{"formula": "fluorinated monoclinic ZrO2(001), with 7.5 bridging F per nm², after adsorbing 7.5 HF per nm²", "case": "1.07 nm² cell", "xc": "r2SCAN+rVV10", "remark": "a rebuilt layer, which a real surface needn't reach; from a provisional projection", "average H–O ICOHP of added H bonded to 1 O [eV]": -9.27, "mean ICOBI per H–O bond, added H with 1 O neighbours": 0.75}